C20H8O2 (P21/c)
functional: rVV10
remark: doubtful
CBM effective mass: 4.09 m_0

Mg3Pb3Se5Te (P3m1), using the Mg3Cd3Se5Te cell parameters
functional: r2SCAN
CBM effective mass: 0.49 m_0

CaMgSn2O6 (Pmn21), using the CaMgTi2O6 cell parameters
functional: PBEsol
CBM effective mass: 0.36 m_0

Cs2HgSe2 (C2/m)
functional: PBEsol
CBM effective mass: 0.37 m_0

KBrI6 (R-3m)
functional: r2SCAN
remark: doubtful: it relaxed to a cell whose proportions differ from the given one's by over 8%
CBM effective mass: 0.28 m_0

POBr3 (phosphoryl bromide) (Aem2)
functional: LDA+U
CBM effective mass: 1.56 m_0

Mg3WN4 (C2/m), +0.5% (001) biaxial strain
functional: mBJ
CBM effective mass: 1.52 m_0

In4Ga2Te3Se3 (P3m1), pressure: 4 GPa
functional: rev-vdW-DF2
remark: doubtful: the gap is so narrow that the bands may be inverted
CBM effective mass: 0.23 m_0

SrBi2TiO6 (R3)
functional: PBEsol
CBM effective mass: 1.66 m_0

LiCuIn2Se2S2 (C2)
functional: r2SCAN
CBM effective mass: 0.16 m_0

Ba3Hf2S7 (I4/mmm), under +2.4% shear between [110] and [001]
functional: r2SCAN
CBM effective mass: 0.28 m_0

MgTiCl6 (P3)
functional: mBEEF
CBM effective mass: 4.28 m_0

C10Br8 (P21/c)
functional: LDA
CBM effective mass: 1.39 m_0

Ga4AlB3P8 (Pmm2)
functional: r2SCAN
CBM effective mass: 0.36 m_0

Pb2ZrTiN4 (P4mm)
functional: r2SCAN
remark: doubtful
CBM effective mass: 0.39 m_0

Ga4Se3S (P63mc), +2.4% uniaxial strain along [1-100]
functional: EV93
CBM effective mass: 0.20 m_0